Simulation summary

formula  symmetry  experiment  functional  shear modulus [GPa]  Young's modulus [GPa]
ZrAsSe  #71  -  r2SCAN+D4  70  170
La₄H₇  #215  -  r2SCAN  33  83
LiGaAl₂As₂Se₂  #115  -  r2SCAN  29  74
TiCr4B10  P-6m2  -  r2SCAN  250.1  568
Ti2FeNi  Fm-3m  -  r2SCAN  67.4  176
MgNi₁₅Ge₄  #123  -  r2SCAN  95  246
Y2GeAs2  P3m1  -  r2SCAN  41  103
Cd₃MnFe₄Ga₄S₁₆  #111  -  r2SCAN  20  51
Zn2As2O7  C2/m  -  r2SCAN  23  66
CaY₂O₄  #227  -  r2SCAN  49  131
SrMnF6  R-3  -  r2SCAN  30  77
Mn₂CoIr  #123  -  r2SCAN  107  264
ordered K₀.₅Li₀.₅O  #12  -  r2SCAN  23  59
FrNdCdPo₂Te  #63  -  r2SCAN+rVV10  14  34
MnBr2  P-3m1  -  r2SCAN+U+rVV10  15  38
Sn₂TcO₆  #60  -  r2SCAN  93  244
TeS₇  #19  -  r2SCAN+rVV10  5  13
PbSnTe₂  #227  -  r2SCAN+rVV10  29.7  73
KSiNH₄F₁₄  #1  -  r2SCAN  5  13
MgBe(SeO4)2  P-4  -  r2SCAN  14  35
nickel ferrite (NiFe₂O₄)  #51  NiFe2O4 (Fd-3m): Young's modulus 180 GPa; NiFe2O4 (trevorite, Fd-3m): shear modulus 71.3 GPa (ultrasonic)  r2SCAN+U  71  189
V₄O₅F₇  #1  -  r2SCAN+U  49  100
Nb₉PdAs₇  #174  -  r2SCAN  87  226
chromium nitride (CrN)  #187  CrN (Fm-3m): Young's modulus 400 GPa (298 K)  r2SCAN  192.3  451